DFT (r2SCAN) gives CaAc2RhO6 (space group P2_1/c, No. 14) a minimum Rh–O interatomic distance of 1.98 Å, a minimum Ca–O interatomic distance of 2.24 Å and a minimum Ac–O interatomic distance of 2.52 Å.